[GGA-PBEsol] IrSbTe (P21/c): ΘD (elastic) = 304.5 K
[r²SCAN] barium lead tin oxide BaPbSn2O6 (Pmm2): a = 4.122 Å, lattice constant b = 8.226 Å, c-axis lattice parameter = 4.121 Å, mass density = 8.057 g/cc, avg. NN distance rNN = 2.184 Å
[r²SCAN] zinc vanadium oxide ZnVO3 (C2/c), non-spin-polarized: electronic DOS in a window of about ±0.4 eV centered on the Fermi energy = 0.608 states/eV per atom, total energy referenced to the ferromagnetically initialised calculation = 314.3 meV per V atom
[MS1] iridium gallium boride Ir2GaB (Cmcm): theoretical E_gap = 0.00 eV
[r²SCAN] LiReO4 (I41cd): compression modulus = 30 GPa
[MACE-MPA-0 (machine-learned potential)] Lu2AsTe (P63/mmc), lattice parameters set to Sc2AsTe values: second-order elastic constant C44 = 85.27 GPa, Hill-averaged Poisson ratio = 0.287, longitudinal sound velocity vl (polycrystalline) = 4.328 km/s, S-wave velocity of the polycrystalline material = 2.364 km/s, ΘD (elastic) = 276.4 K
[AFQMC] CBrN (Imm2): atomization energy per atom = 4.099 eV atom⁻¹
[GGA-PBEsol] lutetium scandium thallium selenide LuScTl2Se4 (P2/m): mean atomic volume = 25.9 Å³/atom